Task: estimate the r²SCAN result for an O atom (bonded to 3 In and 1 Zn; 3.15 Å from the defect) at interstitial H (charge +1; as a hydroxyl; nearest metals Zn at 2.3 Å, Zn at 2.4 Å, In at 2.4 Å, Zn at 2.4 Å and In at 2.8 Å) in amorphous InZnO_x (In/Zn = 1/2) (remark: such values missed their lab check; a learned potential made the glass).
Answer: quadrupole coupling C_Q of ¹⁷O -2.23 MHz and field-gradient asymmetry η 0.76